Relaxed structures from a DFT study of W(CO)6 adsorbed on bare GaAs(110)

They can include metastable forms and reference structures, such as a clean host or a free molecule. Learned potentials proposed many of the starting structures, and made any amorphous part.

A slab (As30C6Ga30O6W), relaxed in r2SCAN+rVV10 with the first 24 atoms held:
73
Lattice="11.9803 0 0 0 11.2952 0 0 0 29" pbc="T T F"
As 1.997 1.584 5
As 5.99 1.583 5.001
As 9.984 1.584 5
As 1.997 7.231 5
As 5.99 7.231 5
As 9.984 7.231 5
Ga 0 0.397 5.671
Ga 3.993 0.396 5.671
Ga 7.987 0.396 5.671
Ga 0 6.044 5.671
Ga 3.993 6.044 5.671
Ga 7.987 6.044 5.671
Ga 1.996 2.787 7.159
Ga 5.99 2.787 7.159
Ga 9.984 2.787 7.159
As 0 4.211 7.239
As 3.993 4.21 7.239
As 7.987 4.21 7.239
Ga 1.997 8.434 7.158
Ga 5.99 8.434 7.159
Ga 9.984 8.434 7.158
As 0 9.858 7.238
As 3.994 9.858 7.238
As 7.987 9.858 7.238
Ga 7.987 0.004 9.226
As 1.996 1.433 9.232
As 5.989 1.434 9.233
As 9.985 1.434 9.233
Ga 0.001 5.644 9.232
Ga 3.992 5.643 9.232
Ga 7.987 5.643 9.235
As 1.997 7.079 9.235
As 5.989 7.077 9.23
As 9.984 7.078 9.23
Ga 0.001 11.293 9.232
Ga 3.993 11.293 9.232
As 3.996 4.212 11.224
As 7.987 4.212 11.235
As 11.977 4.213 11.222
As 0.002 9.853 11.223
As 3.991 9.853 11.223
As 7.986 9.858 11.21
Ga 1.996 2.795 11.299
Ga 5.989 2.788 11.307
Ga 9.984 2.788 11.307
Ga 1.996 8.426 11.315
Ga 5.993 8.438 11.297
Ga 9.98 8.438 11.296
Ga 4 0.39 12.789
Ga 7.986 0.385 12.783
Ga 11.972 0.39 12.789
Ga 4.005 6.027 12.815
Ga 11.968 6.027 12.814
Ga 7.986 6.054 12.796
As 1.996 1.573 13.449
As 5.995 1.574 13.465
As 9.977 1.574 13.464
As 1.996 7.22 13.465
As 5.993 7.249 13.454
As 9.98 7.249 13.453
O 11.775 4.394 14.929
O 4.191 4.396 14.954
C 0.575 4.322 15.77
C 3.402 4.323 15.786
O 1.984 1.05 17.156
C 1.982 2.191 17.169
W 1.979 4.245 17.233
C 1.978 6.296 17.339
O 1.978 7.435 17.416
C 0.503 4.194 18.665
C 3.435 4.196 18.686
O 4.249 4.173 19.486
O 11.657 4.172 19.452

A slab (As30C6Ga30O6W), relaxed in r2SCAN+rVV10 with the first 24 atoms held:
73
Lattice="11.9803 0 0 0 11.2952 0 0 0 29" pbc="T T F"
As 1.997 1.584 5
As 5.99 1.583 5.001
As 9.984 1.584 5
As 1.997 7.231 5
As 5.99 7.231 5
As 9.984 7.231 5
Ga 0 0.397 5.671
Ga 3.993 0.396 5.671
Ga 7.987 0.396 5.671
Ga 0 6.044 5.671
Ga 3.993 6.044 5.671
Ga 7.987 6.044 5.671
Ga 1.996 2.787 7.159
Ga 5.99 2.787 7.159
Ga 9.984 2.787 7.159
As 0 4.211 7.239
As 3.993 4.21 7.239
As 7.987 4.21 7.239
Ga 1.997 8.434 7.158
Ga 5.99 8.434 7.159
Ga 9.984 8.434 7.158
As 0 9.858 7.238
As 3.994 9.858 7.238
As 7.987 9.858 7.238
As 1.997 1.43 9.23
As 5.99 1.432 9.234
As 9.984 1.43 9.23
Ga 3.994 5.646 9.233
Ga 7.987 5.646 9.233
Ga 0 5.653 9.227
As 1.998 7.083 9.233
As 5.99 7.081 9.232
As 9.983 7.083 9.233
Ga 0 11.291 9.234
Ga 3.994 11.291 9.232
Ga 7.987 11.292 9.231
As 0.001 4.213 11.211
As 3.996 4.207 11.223
As 7.985 4.207 11.224
As 0 9.86 11.235
As 3.991 9.861 11.225
As 7.99 9.861 11.222
Ga 1.994 2.792 11.296
Ga 5.99 2.78 11.313
Ga 9.987 2.792 11.296
Ga 1.998 8.437 11.308
Ga 5.99 8.443 11.3
Ga 9.983 8.437 11.307
Ga 0 0.408 12.795
Ga 3.982 0.383 12.814
Ga 7.999 0.381 12.813
Ga 0.001 6.035 12.784
Ga 3.986 6.039 12.79
Ga 7.994 6.039 12.79
As 1.993 1.603 13.453
As 5.991 1.576 13.463
As 9.987 1.603 13.453
As 1.992 7.224 13.465
As 5.99 7.223 13.451
As 9.989 7.223 13.465
O 8.19 10.057 14.923
O 3.791 10.07 14.969
C 4.583 10.007 15.799
C 7.412 9.997 15.768
O 5.998 6.74 17.168
C 6.004 7.881 17.179
W 6.015 9.935 17.238
C 6.025 0.692 17.34
O 6.032 1.83 17.418
C 4.57 9.897 18.703
C 7.5 9.891 18.661
O 8.331 9.878 19.443
O 3.764 9.883 19.51

A slab (As30C6Ga30O6W), relaxed in r2SCAN+rVV10 with the first 24 atoms held:
73
Lattice="11.9803 0 0 0 11.2952 0 0 0 29" pbc="T T F"
As 1.997 1.584 5
As 5.99 1.583 5.001
As 9.984 1.584 5
As 1.997 7.231 5
As 5.99 7.231 5
As 9.984 7.231 5
Ga 0 0.397 5.671
Ga 3.993 0.396 5.671
Ga 7.987 0.396 5.671
Ga 0 6.044 5.671
Ga 3.993 6.044 5.671
Ga 7.987 6.044 5.671
Ga 1.996 2.787 7.159
Ga 5.99 2.787 7.159
Ga 9.984 2.787 7.159
As 0 4.211 7.239
As 3.993 4.21 7.239
As 7.987 4.21 7.239
Ga 1.997 8.434 7.158
Ga 5.99 8.434 7.159
Ga 9.984 8.434 7.158
As 0 9.858 7.238
As 3.994 9.858 7.238
As 7.987 9.858 7.238
As 1.997 1.432 9.232
As 5.991 1.431 9.231
As 9.983 1.431 9.23
Ga 0 5.647 9.232
Ga 3.993 5.646 9.232
Ga 7.987 5.644 9.233
As 1.997 7.079 9.229
As 5.99 7.079 9.233
As 9.983 7.08 9.232
Ga 0 11.293 9.232
Ga 3.993 11.293 9.232
Ga 7.987 11.29 9.235
As 0.002 4.214 11.227
As 3.992 4.214 11.227
As 7.987 4.214 11.223
As 7.987 9.849 11.226
As 0.001 9.853 11.223
As 3.993 9.853 11.222
Ga 1.997 2.789 11.303
Ga 5.989 2.795 11.296
Ga 9.985 2.795 11.295
Ga 1.997 8.432 11.3
Ga 5.988 8.428 11.31
Ga 9.986 8.427 11.31
Ga 0.012 0.392 12.786
Ga 3.981 0.39 12.786
Ga 7.988 0.386 12.791
Ga 0 6.047 12.797
Ga 3.994 6.048 12.796
Ga 7.987 6.02 12.827
As 5.981 1.576 13.441
As 9.994 1.578 13.439
As 1.997 1.589 13.467
As 1.997 7.236 13.463
As 5.989 7.232 13.468
As 9.985 7.232 13.468
O 7.974 4.32 14.927
C 7.971 3.571 15.797
O 8.006 10.921 15.778
C 7.995 0.621 16.345
O 4.78 2.284 17.312
O 11.163 2.373 17.346
C 5.92 2.314 17.369
W 7.971 2.353 17.43
C 10.023 2.368 17.39
C 7.945 4.033 18.608
C 7.979 1.227 19.147
O 7.931 4.959 19.276
O 7.985 0.615 20.111
